{"compound": "hydroxylated (0001) surface of α-Al2O3, with terminal and bridging OH at 5.1 and 5.1 nm⁻² respectively", "system": "etch step *Al + *OH + HBr(g) → *Al-Br + H2O(g) (HBr turning OH into H2O), 1.37 nm² slab model", "method": "r²SCAN+rVV10", "remark": "other bonds change too; the saddle covers only a later part of the step", "Al-Br distance at the transition state (a bond that the reaction forms) [Å]": 3.28, "O-H distance at the transition state (a bond that the reaction forms) [Å]": 0.99, "Br-H distance at the transition state (a bond that the reaction breaks) [Å]": 2.21, "O-Al distance at the transition state (a bond that the reaction breaks) [Å]": 1.88}